Simulation summary

At the HSE06 level, a (010)-oriented surface of Au5PdCa6 in Cmmm (7.5 Å thick) shows a vacuum work function of 2.88 eV.
According to LDA, a (10-11) film of MgZr2 (about 14 Å thick, with In for the outermost Mg) has a vacuum work function of 4.13 eV.
At the LDA level, a two-dimensional (2D) nanosheet of SnHfSSe3 in Pm (thickness of 2 layers) (remark: doubtful) shows a vacuum work function of 6.21 eV.
At the PBEsol level, the (110) surface of MgZrNi2 in Fm-3m (6.6 Å film) shows a vacuum work function of 3.99 eV.
According to PBEsol, a slab model of the (11-20) surface of InCe2 (approximately 8 Å thick, with Y on the outermost Ce sites) has a vacuum work function of 3.54 eV.
According to r2SCAN, a (001)-oriented surface of Sn3Pd4Mg2 in C2/m (9.1 Å thick) has a vacuum work function of 4.79 eV.
At the HSE06 level, a (100)-oriented surface of InAgAuPd in I-4m2 (8.3 Å thick) shows a vacuum work function of 4.32 eV.
At the PBEsol level, a (10-10)-oriented surface of In4PAs3 in R-3m (5.7 Å thick) shows a vacuum work function of 4.57 eV.
At the r2SCAN level, a (100)-oriented surface of W4TaTi3 in Cmm2 (6.3 Å thick) shows a vacuum work function of 3.84 eV.
At the optB86b-vdW level, the (100) surface of MgLaIrSi2 in I-4m2 (6.2 Å film) shows a vacuum work function of 3.86 eV.
At the r2SCAN level, a (001)-oriented surface of CuPd8Ge2 in Immm (5.7 Å thick) shows a vacuum work function of 5.07 eV.
At the LDA level, a (110)-oriented surface of NiPt4Co4 in I4/mmm (11.2 Å thick) shows a vacuum work function of 5.47 eV.